Calculated properties

crystal & system & method & remark & core-level Cu 2p3/2 binding energy (from the Fermi level, calibrated to one measured line) [eV] & core-level Cu 2p3/2 binding-energy shift (relative to the substrate's own line) [eV] \\
\hline
bare Cu(100) & surface Cu atom (bonded to 8 Cu, and to O of the adsorbate; level with the adsorbate-free surface's top heavy atom; one of 6 alike) beside reacted H2O2 (split into 2 × OH (on Cu)), coverage 0.99 per nm² & PBEsol ΔSCF on r2SCAN+rVV10 geometries & other products may be lower & 932.37 & -0.44 \\